Calculations on SiC(110) [F-43m] deposited on cubic GaSb(110) with r2SCAN+rVV10 yield a work of separation of 1.89 J/m², a minimum interfacial distance of 2.03 angstrom and an interfacial dipole of 0.74 eV.
With r2SCAN+rVV10, we obtain for Al(001) on AlN(11−20) (wurtzite structure) (remark: this method failed its lab check) a work of separation of 1.96 J/m², an adhesion work (no more than twice the surface energy of the metal) of 1.96 J/m² and a Young–Dupré contact angle of 50 degrees.
With r2SCAN+rVV10, we obtain for tetragonal BaSrTi2O6(100) [perovskite (110)] deposited on tetragonal HgCdTe2(100) [zincblende (110)] a work of separation of 0.57 J/m², a minimum interfacial distance of 2.21 angstrom and an interfacial dipole of -0.69 eV.
Calculations on orthorhombic Sb2Se3(100) deposited on tetragonal AgInS2(110) with r2SCAN+rVV10 yield a work of separation of 0.35 J/m², a minimum interfacial distance of 2.89 angstrom and an interfacial dipole of -0.68 eV.
With r2SCAN+rVV10, we obtain for orthorhombic TiGe2(111) deposited on face-centered cubic Pd(111) a work of separation of 3.37 J/m², a minimum interfacial distance of 2.32 angstrom and a ΔΦ (TiGe2 relative to Pd) of -0.86 eV.
Calculations on cubic GaN(100) deposited on bixbyite Lu2O3(100) with r2SCAN+rVV10 yield a work of separation of 2.95 J/m², a minimum interfacial distance of 1.82 angstrom and an interfacial dipole of 1.79 eV.
Calculations on cubic Sr3SnO(110) deposited on tetragonal Sn(100) with r2SCAN+rVV10 yield a work of separation of 1.24 J/m², a minimum interfacial distance of 2.84 angstrom and a ΔΦ (Sr3SnO relative to Sn) of -2.10 eV.
Calculations on the polar orthorhombic hafnia-structured ZrO2(210)–Pt(001) interface with r2SCAN+rVV10 (remark: this method failed a lab check: a work of adhesion's change between two substrates) yield a work of separation of 1.76 J/m², an adhesion work (no more than twice the surface energy of the metal) of 1.76 J/m² and a Young–Dupré contact angle of 107 degrees.
With r2SCAN+rVV10, we obtain for cubic CoSi(111) deposited on orthorhombic Cu3Ge(100) a work of separation of 3.01 J/m², a minimum interfacial distance of 2.27 angstrom and a ΔΦ (CoSi relative to Cu3Ge) of 0.24 eV.
Calculations on P-4m2 InGaAs2(112) [zincblende (110)] on Ia-3 Tm2O3(110) with r2SCAN+rVV10 yield a work of separation of 0.70 J/m², a minimum interfacial distance of 1.95 angstrom and an interfacial dipole of 1.74 eV.
With r2SCAN+rVV10, we obtain for tetragonal ZrS(001) deposited on face-centered cubic Pd(100) a work of separation of 2.25 J/m², a minimum interfacial distance of 2.25 angstrom and a ΔΦ (ZrS relative to Pd) of -1.74 eV.
With r2SCAN+rVV10, we obtain for the B-terminated HfB2(0001)–La(001) interface a work of separation of 4.40 J/m², an adhesion work (no more than twice the surface energy of the metal) of 1.68 J/m², a Young–Dupré contact angle of 0 degrees and a film–substrate separation of 2.12 angstrom.
With r2SCAN+rVV10, we obtain for Ccce AuSn4(001) on I41/amd TbPO4(110) (remark: this method failed a lab check: work of separation) a work of separation of 0.35 J/m².
Calculations on B32 LiGa(111) deposited on MoSi2-type OsAl2(001) with r2SCAN+rVV10 (remark: this method failed a lab check: work of separation) yield a work of separation of 1.82 J/m².
With r2SCAN+rVV10, we obtain for B2 ThTe(110) deposited on fcc Cu(111) a work of separation of 2.27 J/m², a minimum interfacial distance of 2.68 angstrom and a ΔΦ (ThTe relative to Cu) of -2.28 eV.
With r2SCAN+rVV10, we obtain for rhombohedral Bi(0001) deposited on rhombohedral Bi2Se3(0001) (remark: this method failed a lab check: work of separation) a work of separation of 0.32 J/m².
With r2SCAN+rVV10, we obtain for rhombohedral KPrO2(0001) deposited on wurtz-stannite Cu2MgSiSe4(110) a work of separation of 0.19 J/m², a minimum interfacial distance of 3.20 angstrom and an interfacial dipole of -1.58 eV.
Calculations on Pm-3n Mo3Si(110) on P6222 NbGe2(10-10) with r2SCAN+rVV10 yield a work of separation of 4.65 J/m², a minimum interfacial distance of 2.52 angstrom and a ΔΦ (Mo3Si relative to NbGe2) of 0.03 eV.
Calculations on Pb(001) on MoN(10−11) (δ-MoN structure) with r2SCAN+rVV10 yield a work of separation of 1.62 J/m², an adhesion work (no more than twice the surface energy of the metal) of 0.93 J/m², a Young–Dupré contact angle of 0 degrees and a film–substrate separation of 2.15 angstrom.
Calculations on cubic CsCl(100) deposited on tetragonal InGaSb2(001) [zincblende (100)] with r2SCAN+rVV10 yield a work of separation of 0.23 J/m², a minimum interfacial distance of 2.78 angstrom and an interfacial dipole of -1.61 eV.
Calculations on R3c BiFeO3(11-20) on Fm-3m CaF2(110) with r2SCAN+rVV10 yield a work of separation of 1.06 J/m², a minimum interfacial distance of 2.27 angstrom and an interfacial dipole of 0.82 eV.
With r2SCAN+rVV10, we obtain for chalcopyrite CuAlTe2(110) deposited on cubic PbSe(110) a work of separation of 0.89 J/m², a minimum interfacial distance of 2.38 angstrom and an interfacial dipole of 0.75 eV.
With r2SCAN+rVV10, we obtain for the MgF2(101)–Bi(0001) interface (remark: this method failed a lab check: a work of adhesion's change between two substrates) a work of separation of 0.22 J/m², an adhesion work (no more than twice the surface energy of the metal) of 0.22 J/m² and a Young–Dupré contact angle of 107 degrees.
With r2SCAN+rVV10, we obtain for P21/m MoTe2(001) on Cc Cu2SiS3(010) (remark: this method failed a lab check: work of separation) a work of separation of 0.24 J/m².